Calculated properties

Compound  System  Functional  Remark  Result
H/Si(001)-(2×1) (fully covered apart from the reacting sites)  band of the twist of SiH2 bonded to two Si (mixed with the rock of SiH3 bonded to Si; wag of SiH2 bonded to two Si; one mode per cell) at the reacting site after the step Si2H6(g) → Si2H5* + H* (at the two atoms of one dimer (bare Si and bare Si)), cell area 2.4 nm²  rev-vdW-DF2  the product may have lower forms  harmonic normal-mode frequency 646 1/cm
α-cristobalite SiO2(101) slab bearing 4.9 single silanols (≡Si-OH) per square nanometer of surface  band of the Si-O stretch of OH bonded to Si (mixed with the motion of the slab's own bonds; the higher in wavenumber of 2 such; one mode per cell) at the reacting site after the step O-H* + Hf(MeCp)2Me(OMe) → O-Hf(MeCp)2(OMe)* + CH4, cell area 1.6 nm²  rev-vdW-DF2  such values missed their lab check in r2SCAN+rVV10; the product may have lower forms  harmonic normal-mode frequency 972 1/cm
4H-SiC  H interstitial defect paired with a vacant C site, 4H polytype, charge 0, Cs symmetry, local vibrational mode: the 2nd highest of 2  RPBE at r2SCAN's lattice  may lie within the host's longitudinal optical band  vibrational wavenumber in the harmonic approximation using a cell with 96 sites and a single k point 1003 1/cm
(10-10) surface of AlN with one NH2 group bonded to each outermost aluminum and one hydrogen atom to each outermost nitrogen  band of the wag of NH2 bonded to Al (one mode per cell) at the reacting site after the step N-H* + HfCl4 → N-HfCl3* + HCl, cell area 0.9 nm²  HSE06-D3(BJ)  the product may have lower forms; less sure, as it couples to atoms that were held  harmonic normal-mode frequency 494 1/cm
beta-Si3N4  H interstitial defect paired with Ti incorporated on the Si sublattice, charge -2, Cs symmetry, local vibrational mode: the highest of 7  HSE06 at r2SCAN's lattice  -  vibrational wavenumber in the harmonic approximation using a cell with 84 sites and a single k point 1747 1/cm
gaseous HfH3⁺  singlet, cation of: hafnium trihydride  ωB97X-D3(BJ)  -  harmonic frequency ω_1 (of 6 modes, lowest first) 491 1/cm; harmonic frequency ω_2 (of 6 modes, lowest first) 626 1/cm; harmonic frequency ω_3 (of 6 modes, lowest first) 626 1/cm; harmonic frequency ω_4 (of 6 modes, lowest first) 1880 1/cm; harmonic frequency ω_5 (of 6 modes, lowest first) 1880 1/cm; harmonic frequency ω_6 (of 6 modes, lowest first) 1908 1/cm
bare monoclinic HfO2(-111)  band of the rock of CH3 bonded to Si (mixed with the antisymmetric Si-C stretch of CH3 bonded to Si; the 2nd highest in wavenumber of 3 such; 2 modes per cell) at the reacting site after the step SiMe3(NMe2) → SiMe3* + NMe2*, 1.3 nm² cell  DFT (PBEsol)  such values missed their lab check in r2SCAN+rVV10; the product may have lower forms  intensity-weighted band center in the harmonic approximation 731 1/cm
GaN  O interstitial defect, charge 0, Cs symmetry, local vibrational mode: the 2nd highest of 3, in a phonon gap  RPBE at r2SCAN's lattice  its lab check passed, but had no case like this  mode frequency (harmonic) 441 1/cm